First-principles data

V2MoO6F4 [P21] was studied in r2SCAN+rVV10, where its density equals 3.84 g/cm³, its energy above competing phases equals 25 meV/atom and its cohesive energy equals 5.37 eV/atom.
Within HSE, RbCuHfTe₃ [P2₁/m] is found to have a calculated band gap of 0.61 eV.
AlP₂O₅N [F222] was studied in DD-r2SCANH, where its calculated band gap equals 10.17 eV.
V₂CH [P3̄m1] was studied in r²SCAN, where its calculated band gap equals 0.00 eV.
MoGeSi [P4/nmm] was studied in r²SCAN, where its density equals 7.66 g/cm³, its energy above competing phases equals 34 meV/atom, its cohesive energy equals 5.00 eV/atom and its states at Fermi level equals 0.08 per eV per atom.
Within r2SCAN+U, Co2OCl2 [Fddd] is found to have a density of 4.13 g/cm³ and an energy above competing phases of 93 meV/atom.
Ca3ThS4 [P63/mmc] was studied in r2SCAN+rVV10, where its energy of formation equals -2.34 eV/atom.
NaAuF₆ [Fm3̄m] was studied in r²SCAN, where its volume equals 18.1 Å³/atom.
Cs₂Rb₂V₃F₁₀ [I4/mmm] was studied in r2SCAN+U, where its energy of formation equals -3.04 eV/atom.
Within r²SCAN, LaRh₂Ga₂ [P4/nmm] is found to have a volume of 18.8 Å³/atom.
KAl(CO₃)₂ [R3̄c] was studied in r²SCAN, where its bulk modulus equals 69 GPa.
Mg₄MnTe₄S [I4̄] was studied in HSE, where its narrowing of the HSE06 gap on aligning the spins equals 0.29 eV and its HSE06 gap with parallel spins equals 2.93 eV.
Cr₂TaWO₈ [Imm2] was studied in r²SCAN, where its volume equals 10.8 Å³/atom.
Within r2SCAN+U, MgCd₂Fe₃O₈ [C2/m] is found to have a density of 5.48 g/cm³ and an energy above competing phases of 41 meV/atom.
Ag₂S₄O₁₃ [C2] was studied in r2SCAN+rVV10, where its energy of formation equals -1.11 eV/atom.
Within r²SCAN, MgAu₂Sn₃Bi₃ [R3m] is found to have an energy of formation of -0.08 eV/atom.